Calculations on LaYNb2O8 (I-4, No. 82) with SevenNet-l3i5 (machine-learned potential) (remark: doubtful: the cell and its end members may not have kept one structure) yield a formation energy referenced to the I41/a phases of LaNbO4 and YNbO4 of 10.03 meV/atom.